First-principles data

HSE06 run on monoclinic Ga2O3, Na-on-Ga substitution (Na_Ga), charge -1, spin 1/2, on the Ga site with 6 O at a mean 2.00 Å, about C1 symmetry, nucleus: Na with 6 O at 2.11 to 2.28 Å, part of the defect, 2.28 Å from the atom with the most spin finished: quadrupole coupling eQVzz/h of ²³Na = 4.25 MHz, field-gradient asymmetry η = 0.73, net spin on the atom (in its Voronoi cell) = 0.003 electrons, net p spin on the atom (in its PAW sphere) = 0.001 electrons
HSE06 run on wurtzite GaN in P6_3mc, #186, Na-on-Ga substitution (Na_Ga), charge 0, spin 1, about Cs symmetry, nucleus: Na with 4 N at 2.18 to 2.25 Å, part of the defect, 2.25 Å from the atom with the most spin finished: quadrupole coupling eQVzz/h of ²³Na = -5.65 MHz, field-gradient asymmetry η = 0.60, net spin on the atom (in its Voronoi cell) = 0.051 electrons, net s spin on the atom (in its PAW sphere) = -0.002 electrons, net p spin on the atom (in its PAW sphere) = 0.018 electrons